Simulation summary

Zn8Ti12N9 (zinc titanium nitride) in P-3, (0001)-oriented surface
functional: DFT (r2SCAN)
surface energy per unit area: 0.89 J m-2

Tl2CS3 in C2/c, (1 0 0)-oriented surface
functional: r2SCAN+rVV10
surface energy per unit area: 0.23 J m-2